{"formula": "paratellurite (TeO2)", "case": "In-for-Te substitution", "xc": "the study of a defect (r2SCAN, along one configuration coordinate)", "defect luminescence FWHM at 300 K [eV]": 0.61, "Huang-Rhys factor of the defect": 26.8}
{"formula": "monoclinic Pb3TiO5", "sg": "P21", "case": "In-for-Ti substitution", "xc": "the study of a defect (r2SCAN, along one configuration coordinate)", "defect luminescence FWHM at 300 K [eV]": 0.56, "Huang-Rhys factor of the defect": 15.8}
{"formula": "β-InSe", "sg": "P63/mmc", "case": "Mg on In's site", "xc": "the study of a defect (r2SCAN+rVV10, along one configuration coordinate)", "defect luminescence FWHM at 300 K [eV]": 0.33, "Huang-Rhys factor of the defect": 15.5}
{"formula": "Bi24V2O41", "sg": "P222", "case": "Ru on V's site", "xc": "the study of a defect (r2SCAN, along one configuration coordinate)", "defect luminescence FWHM at 300 K [eV]": 0.53, "Huang-Rhys factor of the defect": 11.3}
{"formula": "orthorhombic SiO2", "sg": "Ibam", "case": "Sb-for-Si substitution", "xc": "the study of a defect (r2SCAN, along one configuration coordinate)", "defect luminescence FWHM at 300 K [eV]": 0.76, "Huang-Rhys factor of the defect": 16.2}
{"formula": "triclinic Ag2CuPO4", "sg": "P1", "case": "Cr-for-Cu substitution", "xc": "the study of a defect (r2SCAN, along one configuration coordinate)", "defect luminescence FWHM at 300 K [eV]": 0.46, "Huang-Rhys factor of the defect": 13.2}
{"formula": "monoclinic TeSO4", "sg": "Cc", "case": "Fe-for-Te substitution", "xc": "the study of a defect (r2SCAN, along one configuration coordinate)", "defect luminescence FWHM at 300 K [eV]": 0.60, "Huang-Rhys factor of the defect": 12.6}
{"formula": "cubic MgS", "sg": "F-43m", "case": "As-for-S substitution", "xc": "the study of a defect (r2SCAN, along one configuration coordinate)", "defect luminescence FWHM at 300 K [eV]": 0.44, "Huang-Rhys factor of the defect": 14.9}
{"formula": "orthorhombic Cu2GeTeS2", "sg": "Imm2", "case": "Ti-for-Cu substitution", "xc": "the study of a defect (r2SCAN, along one configuration coordinate)", "defect luminescence FWHM at 300 K [eV]": 0.36, "Huang-Rhys factor of the defect": 25.2}